DFT results

We ran PBEsol+D3(BJ) on a zinc-for-aluminum substitution (Zn_Al) (8-fold site) in BaGa4Al3 (P4/mmm, no. 123) (16.7% Zn) (remark: doubtful: the k-mesh, or the interpolation on it, may be too coarse) and found that its average DOS within approximately ±0.4 eV of the Fermi level is 0.243 states/eV per atom.
When a neutral lanthanum-on-ruthenium antisite (La_Ru) in LiLa2RuO6 (P2_1/c, no. 14) (40-atom cell, from the pure elements) is calculated with GGA-PBEsol (remark: not the ground state), the defect formation enthalpy ΔHf is -0.45 eV.